Simulation summary

At the r2SCAN+rVV10 level, the reaction thiophene → C4H3S* + H* (by C-H scission) on bare Ru(0001) (1.01 nm² cell) shows a dTS(C–H) of the bond cleaved in the reaction of 1.61 Å and a lower bound on the imaginary frequency of the transition state of 882 1/cm.
At the r2SCAN+rVV10 level, the reaction Hacac → C5H7O2* + H* (by C-H scission; Hacac = acetylacetone (enol)) on W(110) (clean surface) (1.13 nm² supercell) shows a dTS(C–H) of the bond cleaved in the reaction of 1.46 Å, a lower bound on the imaginary frequency of the transition state of 953 1/cm and a ΔE_ZPE of the transition state with respect to the isolated reactants of -0.18 eV.
According to r2SCAN+rVV10, the reaction C4H10N* → C4H9N + H* at a full inhibitor layer of butylamine (bound by BuNH2 → C4H10N* + ½ H2; 5.9 per nm²) on Mo(110) (clean surface) (1.54 nm² supercell) has a dTS(C–H) of the bond cleaved in the reaction of 1.73 Å and a lower bound on the imaginary frequency of the transition state of 981 1/cm.